Calculated properties

Q: What does PET-OMat-S (machine-learned potential) give for a neutral B vacancy defect (v_B) (site 1 of 2) in AlBN2 (space group Cm) (relative to the pure elements, supercell of 32 atoms)?
A: The E_form is 7.64 eV.

Task: estimate the vdW-DF2 result for a neutral C vacancy defect (v_C) (site 1 of 4) in ordered Si2.5Ge0.5C2 (space group Cm) (relative to the pure elements, supercell of 30 atoms) (remark: doubtful: it includes the strain energy of another functional's geometry).
Answer: E_form 2.92 eV

Task: estimate the PBE result for neutral antisite C on the Si sublattice (C_Si) in ZrSiC2 (space group Pmc2_1) (relative to the pure elements, supercell of 32 atoms).
Answer: E_form 2.74 eV

Task: estimate the rev-vdW-DF2 result for neutral antisite Nb on the W sublattice (Nb_W) in niobium tungsten molybdenum selenide (NbW2MoSe8) (space group P-6m2) (relative to the pure elements, supercell of 36 atoms).
Answer: E_form -0.94 eV